r2SCAN+rVV10 run on KAgSc2Br8 (P2/m) finished: hole effective mass at 6° from [101] = 0.64 m0, hole mass along the b-axis = 3.4 m0, hole effective mass at 2° from [10−1] = 16 m0